First-principles data

At the r2SCAN meta-GGA level, boron arsenide (F-43m) (fully relaxed (001)[100] shear deformation) (remark: this method missed its lab check) shows an ideal shear strength (first peak of the true stress) of 38.0 GPa and a ratio of the ideal strength to the shear modulus of 0.243. According to RPBE, niobium (Im-3m) (fully relaxed (110)[1-10] shear deformation) (remark: the same calculation in r2SCAN missed its lab check; in r2SCAN an instability sets in before the peak) has an ideal shear strength (first peak of the true stress) of 8.71 GPa. At the DFT (PBEsol) level, zinc oxide (P6_3mc) (WZ phase, relaxed shear along [1-100] on (0001), constant P = −2 GPa, τ and γ referenced to the hydrostatic state) (remark: not checked against measurements) shows an ideal shear strength (first peak of the true stress) of 8.44 GPa and an engineering shear strain at the peak stress of 33.3 %. At the RPBE level, vanadium nitride (Fm-3m) (fully relaxed (001)[110] shear deformation) (remark: the same calculation in r2SCAN missed its lab check; in r2SCAN the structure is unstable, or nearly so, even before it's strained; earlier instabilities weren't tested) shows an ideal shear strength (first peak of the true stress) of 29.5 GPa. According to RPBE, Mo2C (Pbcn) (ζ-Fe2N-type structure, axes a < c < b, in shear on (100) along [001], other stresses relaxed) (remark: the same calculation in r2SCAN missed its lab check) has an ideal shear strength (first peak of the true stress) of 20.2 GPa. According to DFT (PBEsol), ruthenium dioxide (P4_2/mnm) (rutile-type lattice, shear plane (110), shear direction [001], with relaxation of all other stresses) (remark: the same calculation in r2SCAN missed its lab check; in r2SCAN an instability sets in before the peak; the crystal gives way abruptly) has an ideal shear strength (first peak of the true stress) of 28.9 GPa. According to DFT (PBEsol), tantalum nitride (P-6m2) (WC prototype, fully relaxed shear in the (11-20)[0001] slip system) (remark: the same calculation in r2SCAN missed its lab check; in r2SCAN an instability sets in before the peak) has an ideal shear strength (first peak of the true stress) of 36.7 GPa. According to RPBE, cobalt (P6_3/mmc) ((0001)[1-100] shear at a constant hydrostatic pressure of 4 GPa, other stress components relaxed, stress and strain relative to the hydrostatic state) (remark: not checked against measurements) has an ideal shear strength (first peak of the true stress) of 6.01 GPa and an engineering shear strain at the peak stress of 8.8 %. At the DFT (PBEsol) level, TiSi2 (Cmcm) (C49 structure, axes a < c < b, in shear on (010) along [100], other stresses relaxed) (remark: the same calculation in r2SCAN missed its lab check; in r2SCAN an instability sets in before the peak) shows an ideal shear strength (first peak of the true stress) of 17.3 GPa. At the r2SCAN meta-GGA level, germanium nitride (P6_3/m) (β-Si3N4 structure, (01-10)[0001] shear, other stress components relaxed) (remark: this method missed its lab check) shows an ideal shear strength (first peak of the true stress) of 12.8 GPa and a ratio of the ideal strength to the shear modulus of 0.178. At the RPBE level, AlMo3 (Pm-3n) (Cr3Si prototype, fully relaxed shear in the (001)[110] slip system) (remark: the same calculation in r2SCAN missed its lab check) shows an ideal shear strength (first peak of the true stress) of 20.3 GPa. At the RPBE level, NiGe (Pnma) (MnP-type structure, axes b < a < c, in shear on (101) along [010], other stresses relaxed) (remark: the same calculation in r2SCAN missed its lab check; the functionals may not fail in the same way) shows an ideal shear strength (first peak of the true stress) of 6.46 GPa.